| Compound | Symmetry | System | Theory | Remark | Result |
|---|---|---|---|---|---|
| pristine W(110) | - | reaction [S]* + HfCl4 → Cl* + [S]HfCl3* at a full inhibitor layer of 1,2-ethanedithiol (bound by ethanedithiol → C2H4* + 2 S* + H2; 2.0 per nm²), 1.48 nm² surface unit cell, gas-phase pressure of 10 Pa | transition-state theory on rev-vdW-DF2//r²SCAN+rVV10 | not checked against measurements; with estimated vibrations | log10(forward TOF / s⁻¹) at 250 °C, without the back reaction 4.1 |
| dissociation of adsorbed CCHCH2CCCH2CHC into adsorbed CCHCH2CCCHCHC and H on Ir(211) | - | - | optB88-vdW//rev-vdW-DF2 | the same calculation in rev-vdW-DF2 missed its lab check | activation energy from the adsorbed reactant 0.55 eV |
| BPSG with an atomic ratio B:P:Si = 3:2:14 (modeled as Si28B6P4O75) | - | reaction P-O + H2 → P-H + H-O of one molecule with one P-O bond, one representative 1.57 Å P–O bond in a 128° P–O–Si linkage, with 4 O ligands on the attacked P and 1 P and 1 Si on the leaving O | transition-state theory on r²SCAN+rVV10 | not checked against measurements; the glass is a bond-switching model; the highest of 2 saddles; the H passes by way of another atom; a higher saddle may lie on the way; no tunnelling or back reaction | log10(A/s⁻¹) at 900 °C (ZPE term included in A) 10.4 |
| gas-phase reaction V(NHMe)4 → VH(NHMe)3 + HN=CH2 | - | - | transition-state theory on ωB97M-V//PBE0-D3(BJ) | not checked against measurements; the saddle lies below the separated products | log10 k∞ (s⁻¹) at 200 °C -6.9; log10 k∞ (s⁻¹) at 300 °C -3.3; log10 k∞ (s⁻¹) at 400 °C -0.8 |
| reaction Al(CH3CH(CH2)CH3)2I* → Al(CH3CH(CH2)CH3)I* + CH3CH(CH2)CH3* on Al-terminated θ-CuAl2(001) | - | - | r²SCAN+rVV10//rev-vdW-DF2 | the same calculation in rev-vdW-DF2 missed its lab check; an earlier saddle may be higher; no saddle was found on the path | energy barrier of the proposed pathway from the adsorbed reactant 0.42 eV; energy of the highest point on the proposed path relative to the gas-phase reactant -1.30 eV |
| F_Si in CoSi2(111) (Si termination, depth 4.5 Å) | - | F does not stay on-site when relaxed | RPBE on rescaled rev-vdW-DF2 geometries | the same calculation in rev-vdW-DF2 missed its lab check on pure metals; the thin clean slab is slightly more stable with its upper planes slid | energy to replace one silicon atom with fluorine, referred to gaseous HF less half a molecule of H2 and to solid silicon 2.93 eV; impurity segregation energy, E(this site) − E(same site type 6.1 Å deep) -0.14 eV |
| InGaZnO4 quenched into the amorphous state at 3 K ps⁻¹ | - | O atom (bonded to 3 In and 1 Ga at 1.92 to 2.42 Å), no defects, quench #7 | r²SCAN | such values missed their lab check; a learned potential made the glass | C_Q(¹⁷O) -2.91 MHz; electric-field-gradient (EFG) asymmetry η 0.31 |
| substitution step from [BF(OH)2(H2O)] + HF to [BF2(OH)(H2O)] + H2O in water | - | - | r²SCAN-D4/SMD//B3LYP-D4 with 12 explicit outer waters | not checked against measurements, and ωB97M-V/SMD's mean absolute error on binding constants is 1.8 log units | common logarithm of the reaction equilibrium constant at 25 °C 3.1 |
| the gas-phase dissociative electron attachment e⁻ + BH2(NH3) → BH2⁻ + NH3 | - | - | PBE0-D3(BJ)//ωB97X-D3(BJ) | not checked against measurements; a ground state's spin is unsure | E_th (thermochemical, 0 K) 1.04 eV |
| vapor-phase elimination of atomic F from IF5 to give IF4 | - | - | PBE0-D3(BJ)//ωB97X-D3(BJ) | not checked against measurements | bond dissociation energy (BDE) at 0 K 3.60 eV |
| reaction Zn(iPr-amd)(C2H5)* → Zn(C2H5)* + iPr-amd* on Cu(111) | - | iPr-amd: N,N'-diisopropylacetamidinate | harmonic transition-state theory on optB88-vdW//rev-vdW-DF2 | the same calculation in rev-vdW-DF2 missed its lab check on barriers | log10(k_f/s⁻¹) at 200 °C 12.7; log10(k_f/s⁻¹) at 300 °C 12.7; log10(k_f/s⁻¹) at 400 °C 12.7; 300 °C reverse rate constant per site at unit coverages, log10(k/s⁻¹) 10.2; log₁₀ of the surface reaction probability per collision from the gas phase at 300 °C 0.0 |
| organosilicate glass (SiCOH) with CH2 as a quarter of its bridges (modelled as Si32C16O48H32) | - | one Cl2 molecule | r²SCAN on r²SCAN+rVV10 geometries | not checked against measurements; the glass is a bond-switching model; for the intact gas, which may also react with the glass | insertion energy at the most favorable site (from the gas phase, negative when bound, median across 5 cells) -0.20 eV |
| Si:Sn (Fd-3m, [Sn] = 7.7×10²⁰ cm⁻³, 1.56% of Si sites) | - | neutral dopants on a regular lattice, r2SCAN cell of the dopant-free crystal, SOC off | HSE06 on r²SCAN geometries | this method missed its lab check | calculated doping-induced change in the separation of the host-like conduction and valence band edges -0.041 eV |
| decomposition of CH3NH2* to CH3NH* and H* on the Sc/Si-terminated (010) surface of ScSi indexed with c < a < b | - | - | harmonic transition-state theory on rev-vdW-DF2 | this method missed its lab check on barriers | 300 °C reverse rate constant per site at unit coverages, log10(k/s⁻¹) -0.7; log₁₀ of the surface reaction probability per collision from the gas phase at 300 °C -1.1 |
| amorphous 2:3:1 indium-gallium-zinc oxide | - | Ga atom (bonded to 4 O at 1.83 to 1.86 Å), no defects, quench #2 | LAK on r²SCAN geometries | such values missed their lab check; a learned potential made the glass; the sign means little, as η is near 1 | ⁷¹Ga QCC (C_Q) 10.2 MHz |
| m-zirconium dioxide | - | Re(Zr) defect, M_tot = 2 μ_B at q = -1, M_tot = 1 μ_B at q = -2, metastable state at q = -1 | HISS | one charge is never the lowest (negative U); the spin is unsure; a lower electronic state was found; the host also self-traps holes; such values missed their lab check | vertical emission energy for radiative hole capture at charge state -2 4.50 eV |
| Nb(CH3)2Cl2_ads → Nb(CH3)2Cl_ads + Cl_ads on silicon-terminated NbSi2(10-12) | - | - | harmonic transition-state theory on rev-vdW-DF2 | this method missed its lab check on barriers; the surface itself rearranges; the barrier may be far too high, as the path may not begin at the reactant's lowest pose | log10(k_f/s⁻¹) at 200 °C 5.1; log10(k_f/s⁻¹) at 300 °C 6.4; log10(k_f/s⁻¹) at 400 °C 7.4; 300 °C reverse rate constant per site at unit coverages, log10(k/s⁻¹) 2.3 |
| amorphous In-Ga-Zn oxide (In:Ga:Zn = 3:1:2) | - | O atom (bonded to 2 In and 1 Zn; 3.90 Å from the defect) at an O vacancy (charge +2; the missing O was bonded to 1 In, 2 Ga and 1 Zn; nearest metals Zn at 2.0 Å, In at 2.1 Å, Ga at 2.2 Å, Ga at 2.3 Å and In at 3.7 Å) | HSE06 on r²SCAN geometries | such values missed their lab check; a learned potential made the glass; includes a lasting rearrangement of the glass | C_Q(¹⁷O) 4.49 MHz |
| bixbyite indium(III) oxide | Ia-3 | C(In) defect, substitutional on Wyckoff site 24d with 6 oxygen atoms around it at a mean 2.19 Å, each species in equilibrium with its pure element | rev-vdW-DF2 with HSE06 band edges | not checked against measurements | formation energy with the Fermi level at midgap 2.12 eV; most stable charge state with the Fermi level at midgap 1 e |
| amorphous 3:1:1 indium-gallium-zinc oxide | - | In atom (neighbours O at 2.08, 2.12, 2.22 and 2.33 Å; nearest metal Zn at 3.25 Å; 2.24 Å from the defect) with the most spin in its sphere at an O vacancy (charge +1; the missing O was bonded to 4 In; nearest metals In at 2.2 Å, In at 2.2 Å, In at 2.3 Å, In at 2.3 Å and Ga at 3.8 Å) | LAK on r²SCAN geometries | not checked against measurements; a learned potential made the glass; it may ionize in a larger cell; the isotropic part lacks core polarization; this form is never the stable one in HSE06 | isotropic hyperfine parameter a for In-115 3981 MHz; A_min(¹¹⁵In) (hyperfine principal value of smallest magnitude) 3881 MHz; principal value of A(¹¹⁵In) with the second-largest magnitude 3886 MHz; ¹¹⁵In A-tensor principal value (largest by absolute value) 4176 MHz |
| an N vacancy near the interface of Si3N4 on the polar faces of GaN | - | 6.0 Å into the GaN from interface 2, the N face, (000-1), of GaN against Si3N4, total charge +1, reaction: the N vacancy + H2 → 2 H on its cations | r²SCAN | one path at one site in one model; the H2 is bound to the site; a doubtful saddle; no saddle lies above both ends; not checked against measurements | forward reaction barrier 0.00 eV; barrier height for the reverse reaction 1.86 eV |
| amorphous MoO3 with 4.1 OH per nm² (a model of molybdenum's native oxide) | - | reaction O-H* + HfCp2Me2 → O-Hf(C5H5)Me2* + CpH (HfCp2Me2 = bis(cyclopentadienyl)dimethylhafnium), 1.46 nm² cell, gas at 10 Pa | transition-state theory on HSE06-D3(BJ)//r²SCAN+rVV10 | r2SCAN+rVV10 missed its lab check on sticking probabilities; an upper limit; from a constrained structure, not a true saddle; one patch of a glass that a learned potential made; with estimated vibrations | log10 of the site-normalized net reaction rate in s⁻¹ at 150 °C, with competing channels neglected -8.4; log10 of the site-normalized net reaction rate in s⁻¹ at 250 °C, with competing channels neglected -7.2; log10 of the site-normalized net reaction rate in s⁻¹ at 350 °C, with competing channels neglected -6.3; log10 of the site-normalized net reaction rate in s⁻¹ at 450 °C, with competing channels neglected -5.7 |
| a Si dangling bond (backed by two O and one Si) near the interface of SiO2 on Si(001) (model 2) | - | 0.9 Å into the amorphous SiO2 from interface 1, total charge 0, reaction: Si• + H2O → Si-OH + H | r²SCAN+rVV10 + transition-state theory with a kT/h prefactor | one path at one site in one model; the bonds that change differ from those named; not checked against measurements | decadic logarithm of the ZPVE-corrected rate constant of the reverse reaction in s⁻¹ at 125 °C 6.0; decadic logarithm of the ZPVE-corrected rate constant of the reverse reaction in s⁻¹ at 400 °C 9.1 |
| polar orthorhombic (Pca21) ZrO2 with Gd on 6.25% of the cation sites and compensating vacancies on 1.56% of the O sites | - | (111) film at -2% biaxial strain, one quasi-random Zr30Gd2O63 cell, uniform polarization reversal with oxygen crossing the cation planes, through Pbcm | r²SCAN | not checked against measurements; the polar phase is strongly distorted | energy barrier for polarization reversal 153.7 meV per formula unit; energy difference between the reversed and initial states at fixed dopant positions 32.6 meV per formula unit; ferroelectric polarization P_s along c, half of the total reversal 2P_s 75.1 μC/cm2 |
| reaction Ni(iPr-dad)2(g) + 6 SiH2Cl2(g) → NiSi2(s) + iPr-dad(g) + 4 SiHCl3(g) + CH3CHCH2(g) + CH2CCH2(g) + 2 HCN(g) + 6 H2(g) | - | iPr-dad: 1,4-diisopropyl-1,4-diazabutadiene | r²SCAN+rVV10//rev-vdW-DF2 | this method missed its lab check, putting depositions too far uphill | ΔE_rxn (electronic) 5.46 eV; reaction free energy ΔG(T = 200 °C, p_i = 1 bar for each gas) -0.92 eV; reaction free energy ΔG(T = 300 °C, p_i = 1 bar for each gas) -2.04 eV; reaction free energy ΔG(T = 400 °C, p_i = 1 bar for each gas) -3.17 eV |
| Si–N bond cleavage by F⁻ in the silicon nitride cluster model Si(OH)3-NH2 in aqueous solution | - | plus 2 explicit H2O, etchant conc. 1 M, proceeding associatively | ωB97M-V/C-PCM//B3LYP-D4 | this method missed its lab check | Gibbs energy change ΔG for forming the prereaction complex from the separated reactants at 25 °C 2.3 kJ/mol; first transition-state free energy referenced to the reactants at infinite separation (silicon–fluorine bond formation, 25 °C) 35.4 kJ/mol; G(first intermediate, adduct) − G(separated reactants) at 25 °C 17.2 kJ/mol; Gibbs free energy of the second transition state (H transfer) relative to the separated reactants at 25 °C 35.8 kJ/mol; Gibbs energy ΔG of the 2nd intermediate (addition complex) relative to the infinitely separated reactants at 25 °C 26.3 kJ/mol; Gibbs free energy of the third intermediate (adduct) relative to the separated reactants at 25 °C 13.2 kJ/mol |
| tantalum mononitride | P-6m2 | WC structure, sheared on the (0001) plane in the [1-100] direction, all other stresses zero | r²SCAN | - | shear stress (true) at 1.4% applied shear strain 3.51 GPa; shear stress (true) at 3.5% applied shear strain 8.71 GPa; shear stress (true) at 7% applied shear strain 16.9 GPa; shear stress (true) at 10.5% applied shear strain 24.1 GPa; shear stress (true) at 14% applied shear strain 28.4 GPa; shear stress (true) at 15.9% applied shear strain 29.0 GPa |
| oxygen vacancy (V_O) close to the interface between amorphous HfO2 and amorphous In2O3 | - | 0.3 Å into the amorphous In2O3 from interface 2, total charge 0, reaction: the O vacancy + H2 → 2 H on its cations | r²SCAN | one path at one site in one model; an end point may not be fully relaxed; not checked against measurements | relative energy of the transition state (zero: separated neutral site and H2 gas molecule) 0.98 eV; final-state energy on the reaction path, measured from the unreacted neutral site and isolated H2 0.20 eV |
| H_i in a-In-Ga-Zn-O (In:Ga:Zn = 1:3:2) | - | average of 4 sites, each surrounded by 1 Ga + 1 Zn | HSE | a learned potential made the glass; probably too shallow; leaves out levels buried in the valence band | occupied KS level of H measured from the conduction-band minimum, q = -1 -2.31 eV |
| fluorinated m-HfO2(-111) (18.3 F/nm²) | - | one impact of a neutral 15 eV Ar atom, incident along the normal, aimed at a point 0.1 Å from the highest atom, which is F, on a line that passes 0.08 Å from F 1.8 Å above the top and 0.69 Å from Hf at the top, slab at 0 K | PBEsol on r²SCAN geometries | not checked against measurements; one trajectory, not a mean | post-impact energy of the relaxed slab and all species leaving it, kinetic energy excluded, with respect to the original slab and the isolated projectile 1.32 eV |
| phosphosilicate glass with one P to eight Si (modelled as Si32P4O74) | - | reaction Si-O + HBr → Si-Br + H-O of one molecule with one Si-O bond, at one 1.63 Å bond picked for a low transition state, with the attacked Si bonded to 4 O, and the leaving O to 2 Si at an angle of 127° to the bond | transition-state theory on r²SCAN+rVV10 | not checked against measurements; the glass is a bond-switching model; rough, as the saddle's unstable mode wasn't resolved; no tunnelling or back reaction | log10(A/s⁻¹) at 25 °C (ZPE term included in A) 11.6; log10 of the first-order rate constant in s⁻¹ at 400 °C for a molecule adjacent to the bond 5.2; log10 per-bond rate (s⁻¹, equilibrated with 1 bar of gas, 400 °C) 0.2; log10(A/s⁻¹) at 400 °C (ZPE term included in A) 11.7; log10 of the first-order rate constant in s⁻¹ at 900 °C for a molecule adjacent to the bond 7.9; log10 per-bond rate (s⁻¹, equilibrated with 1 bar of gas, 900 °C) 2.3 |
| exchange reaction SiCl4(g) + AlH3(g) → SiHCl3(g) + AlH2Cl(g) | - | - | ωB97X-D3(BJ) | - | reaction entropy change ΔS at 298 K and a pressure of 1 bar 28.7 J/(mol K); ΣZPE(products) − ΣZPE(reactants) 7.7 kJ/mol |